[Zr(C₂O₄)(OH)(H₂O)₄]⁺(aq), pentagonal bipyramidal, singlet, ligand bound by 2 carboxyl O; ligand, in any protonation state: oxalate
functional: ωB97M-V/SMD//B3LYP-D4 with no outer waters
Wiberg bond order from Zr to the ligand's carboxyl O: 0.52
Wiberg bond order from Zr to hydroxide: 1.11
lowest Wiberg bond order from Zr to water: 0.33
highest Wiberg bond order from Zr to water: 0.37